Simulation summary

DFT (r2SCAN) run on Na2AgUS4 [P2/m] finished: convex hull distance ΔE_hull = 29 meV atom⁻¹, E_coh = 4.08 eV atom⁻¹, theoretical density = 4.95 g/cm³, formation energy E_f calculated with spin–orbit coupling (SOC) = -1.302 eV atom⁻¹
DFT (r2SCAN) run on Heusler LuNi2Sn finished: imaginary part of the dielectric constant due to interband transitions at 0.5 eV = 44, imaginary part of the dielectric constant due to interband transitions at 0.75 eV = 30, imaginary part of the dielectric constant due to interband transitions at 1 eV = 28, imaginary part of the dielectric constant due to interband transitions at 1.25 eV = 24, imaginary part of the dielectric constant due to interband transitions at 1.5 eV = 22, imaginary part of the dielectric constant due to interband transitions at 2 eV = 16
DFT (r2SCAN) run on SnSbF6 [Fm-3m] finished: N(E_F) including spin-orbit coupling = 0.23 per eV per atom
DFT (r2SCAN) run on Ti2Ta3Ru [P63/mmc] finished: imaginary part of the dielectric constant due to interband transitions at 3 eV = 17, imaginary part of the dielectric constant due to interband transitions at 5 eV = 12
DFT (r2SCAN) run on Sr3Au2Ga3 [Cmcm] finished: ⟨q_Bader⟩(Sr) = 1.38 e, ⟨q_Bader⟩(Au) = -1.31 e, ⟨q_Bader⟩(Ga) = -0.51 e
DFT (r2SCAN) run on Ca2Ni3CuGe4 [P-4m2] finished: orbital-resolved DOS at E_F for Ca 3d (eV⁻¹ per Ca atom) = 0.35, orbital-resolved DOS at E_F for Ni 3d (eV⁻¹ per Ni atom) = 0.52, orbital-resolved DOS at E_F for Cu 3d (eV⁻¹ per Cu atom) = 0.16, orbital-resolved DOS at E_F for Ge 4s (eV⁻¹ per Ge atom) = 0.036, orbital-resolved DOS at E_F for Ge 4p (eV⁻¹ per Ge atom) = 0.43
DFT (r2SCAN) run on CaAg4Zn8 [I4/mmm] finished: volume per atom = 16.9 Å³/atom
DFT (r2SCAN) run on V2CoRh [P4/mmm] finished: volume per atom = 12.6 Å³/atom
DFT (r2SCAN) run on MgZrCuZn [F-43m] finished: C11 = 145 GPa, C12 = 77.9 GPa, C44 = 73.8 GPa
DFT (r2SCAN) run on Ta5Mo3 [P2/m] finished: ⟨q_Bader⟩(Ta) = 0.35 e, ⟨q_Bader⟩(Mo) = -0.58 e
DFT (r2SCAN) run on AuScSnS3 [Pnma] finished: average atomic basin volume of gold from Bader analysis = 24.7 Å^3, average atomic basin volume of scandium from Bader analysis = 10.4 Å^3, average atomic basin volume of tin from Bader analysis = 20.8 Å^3, average atomic basin volume of sulfur from Bader analysis = 26.0 Å^3
r2SCAN+U+rVV10 run on CsMn2GeCl8 [P-3] finished: volume per atom = 26.4 Å³/atom
r2SCAN+U shifted to the HSE06 gap run on BiCrO3 [R-3c] finished: RI (long-wavelength limit) = 2.62, electronic part of the relative permittivity (ε_el) = 6.87, index of refraction at 589 nm = 2.78, Δn (long-wavelength limit) = 0.018, double refraction for 589 nm light = 0.008, energy at which direct absorption first reaches 1 per micrometre = 2.76 eV
r2SCAN+rVV10 run on Cs2RbSn2Br7 [I4/mmm] finished: number of electrons in occupied 5p states per Sn atom = 1.6, number of electrons in occupied 4p states per Br atom = 5.5, normalized first moment of the occupied Br 4p projected density of states about the VBM = -3.46 eV
DFT (r2SCAN) run on Ru5PtGa6 [Immm] finished: L* = 70, a* (CIELAB colour) = -6, CIELAB b* (+ yellow, − blue) = -3, CIELAB chroma = 7
DFT (r2SCAN) run on Co3Pt12Zn [P4/mmm] finished: orbital-resolved DOS at E_F for Co 3d (eV⁻¹ per Co atom) = 0.56, orbital-resolved DOS at E_F for Pt 5d (eV⁻¹ per Pt atom) = 0.81, orbital-resolved DOS at E_F for Zn 3d (eV⁻¹ per Zn atom) = 0.011
DFT (r2SCAN) run on ZrTiO4 [P2/c] finished: valence-band separation E_v1 − E_v2 = 0.00 eV
DFT (r2SCAN) run on orthorhombic LaGaO3 finished: valence-band separation E_v1 − E_v2 = 0.00 eV
DFT (r2SCAN) run on Ca2ZnN [Cmcm] finished: unscreened free-electron (Drude) plasma energy = 3.25 eV, smallest principal value of unscreened ħω_p = 0.55 eV, energy of the lowest plasmon mode = 11.07 eV, percentage of solar radiation absorbed by an opaque slab = 54 %, daylight transmission at 10 nm thickness = 41 %, width of the photon-energy range with hyperbolic dispersion = 0.47 eV
r2SCAN+U+rVV10 run on TlAgMnCl4 [P21/m] finished: convex hull distance ΔE_hull = 79 meV atom⁻¹, theoretical density = 4.69 g/cm³, formation energy E_f calculated with spin–orbit coupling (SOC) = -1.126 eV atom⁻¹
r2SCAN+U run on CsMgUF6 [Imma] finished: average atomic basin volume of cesium from Bader analysis = 35.3 Å^3, average atomic basin volume of magnesium from Bader analysis = 4.5 Å^3, average atomic basin volume of uranium from Bader analysis = 19.7 Å^3, average atomic basin volume of fluorine from Bader analysis = 15.7 Å^3
DFT (r2SCAN) run on MgAu2 [C2/m] finished: real part ε_1 of the complex permittivity for 633 nm light = -16, absorptive part ε_2 of the complex permittivity for 633 nm light = 13
r2SCAN+rVV10 run on C21H14O5 [P-1] finished: hole effective mass along a direction 6° from [01−1] = 3.2 m0, m_h* (10° from a) = 5.2 m0, m_h* (27° from b*) = 48 m0
DFT (r2SCAN) run on Sc3ZrZn2 [P4/mmm] finished: abs. cross section per particle volume (small sphere in water, 400–700 nm) = 18 μm²/μm³, abs. cross section per particle volume (small sphere in water, 700–1350 nm) = 7.4 μm²/μm³